{"formula": "LaRuCuP2", "sg": "P4/nmm", "case": "no spin", "xc": "DFT-r2SCAN", "mean atomic volume [A^3/atom]": 17.5}